First-principles data

When Pt2Pd2Hg [Immm] is calculated with PET-OMat-S (machine-learned potential), the volume is 16.5 A^3/atom.